{"compound": "cubic AcAlO₃", "space_group": "Pm3̄m", "system": "face: (2 1 1), atoms: as cut", "method": "a search for surface states (r2SCAN)", "calculated surface bandgap Eg [eV]": 1.84}
{"compound": "CdZn2Se3", "space_group": "Cc", "system": "face: (0 1 0), atoms: as cut", "method": "a search for surface states (r2SCAN+rVV10)", "calculated surface bandgap Eg [eV]": 1.34}
{"compound": "pyrochlore erbium stannate", "method": "a search for surface states (r2SCAN)", "remark": "may differ on a face or cut of like energy; a learned potential puts a cut that couldn't be used 0.37 J/m² lower; 4f levels left out", "calculated surface bandgap Eg [eV]": 0.78}
{"compound": "GaAlN2", "space_group": "Pna21", "method": "a search for surface states (r2SCAN)", "calculated surface bandgap Eg [eV]": 2.70}
{"compound": "orthorhombic ordered CdSe₀.₂S₀.₈", "space_group": "Cmc2₁", "method": "a search for surface states (r2SCAN)", "calculated surface bandgap Eg [eV]": 1.51}
{"compound": "tetragonal BeGa₂S₄", "space_group": "I4̄2m", "system": "face: (1 0 2)", "method": "a search for surface states (r2SCAN)", "calculated surface bandgap Eg [eV]": 2.35}
{"compound": "orthorhombic calcium zirconate", "space_group": "Pnma", "system": "face: (0 0 1)", "method": "a search for surface states (r2SCAN)", "calculated surface bandgap Eg [eV]": 4.40}
{"compound": "YAP (yttrium orthoaluminate)", "system": "face: (1 2 1)", "method": "a search for surface states (r2SCAN)", "calculated surface bandgap Eg [eV]": 4.58}